DFT results

Within DFT (r2SCAN), magnesium metaphosphate (space group C2) (remark: with a line 85% as strong at 918 cm⁻¹) is found to have a strongest infrared line of 1271 cm⁻¹.
Within DFT (r2SCAN), CsLaO2 (space group P63/mmc) is found to have a strongest infrared line of 188 cm⁻¹, a strength of the strongest infrared line of 2195 km/mol per formula unit, a strength per volume of all the infrared lines of 34.89 km/mol per Å³, a share of the strongest infrared line in the strength of all of 74 % and a highest vibration at Γ, without the longitudinal shift of 431 cm⁻¹.